{"formula": "β-MoGe2(001) slab", "sg": "I4/mmm, No. 139", "case": "4.1 Å slab", "xc": "DFT (PBE)", "DOS near EF (about ±0.2 eV) [states/eV per atom]": 1.329}